Calculations on the (001) surface of BaSrCuGaO3Se [P4/nmm] with HSE06, as a correction to r²SCAN+rVV10 yield an ionisation energy calculated with HSE06 of 2.28 eV and an E_vac − E_CBM (HSE06, most stable face) of 0.87 eV.

With HSE06, as a correction to r²SCAN+rVV10, we obtain for the (010) surface of Zn2AsI [Pna21] (against: water) an ionisation energy calculated with HSE06 of 5.75 eV and an EA (HSE06) of 3.43 eV.

With HSE06, as a correction to r²SCAN+rVV10, we obtain for the (110) surface of Bi4O7 [P-1] an ionisation energy calculated with HSE06 of 5.28 eV and an E_vac − E_CBM (HSE06, most stable face) of 3.10 eV.

Calculations on the (0001) surface of HgSb2O6 [P-31m] with HSE06, with the vacuum from r²SCAN+rVV10 yield an ionisation energy calculated with HSE06 of 8.19 eV and an E_vac − E_CBM (HSE06, most stable face) of 6.02 eV.

Calculations on the (001) surface of CsMg4SbTe3 [P21] (atoms: as cut) with HSE06, as a correction to r²SCAN+rVV10 yield an ionisation energy calculated with HSE06 of 3.89 eV and an EA (HSE06) of 1.30 eV.

With HSE06, as a correction to r²SCAN+rVV10, we obtain for the (10-1) surface of Mg11CdZn12O24 [Pm] (remark: about 0.6 eV less on a face of like energy) an ionisation energy calculated with HSE06 of 7.42 eV and an EA (HSE06) of 3.80 eV.

With HSE06, as a correction to r²SCAN+rVV10, we obtain for the (010) surface of Ga11N11HF [Pmn21] an ionisation energy calculated with HSE06 of 8.60 eV and an E_vac − E_CBM (HSE06, most stable face) of 5.13 eV.